Calculated properties

LaCuO3 (space group Pm-3m) by SevenNet-0 (machine-learned potential) → energy of formation -2.0 eV/atom
Zr₄Mg₂CN (space group P-3m1) by DFT-LDA (remark: doubtful: it includes the strain energy of another functional's geometry) → energy of formation -0.8 eV/atom